Calculated properties

* BeGeAsP (Cc): r2SCAN meta-GGA r2SCAN electronic dielectric constant 10.36
* Mg3TeSe2 (Cc), (22-1) surface: r2SCAN meta-GGA surface energy per unit area 0.60 J m-2
* Al2CS (I-42d): AMSET without the carriers' screening of phonons (r2SCAN's bands fitted to HSE06's, with spin-orbit coupling) ratio of POP to total scattering rate for holes in the pristine crystal at T = 900 K 90 %, p-type power factor anisotropy at 900 K (AMSET, best-axis peak over worst-axis value at the same doping) 1.1, p-type PF_max (AMSET, best axis, 900 K) 29.2 μW/(cm K²), AMSET electrical conductivity at 900 K for a hole concentration of 10¹⁹ cm⁻³ 9 S/cm, hole mobility at p = 10¹⁹ cm⁻³ and 900 K (AMSET) 5 cm²/(V s)
* Ca2Ga2SiO8H2 (I-42m): r2SCAN+rVV10 shear modulus 44 GPa, Young's modulus 114 GPa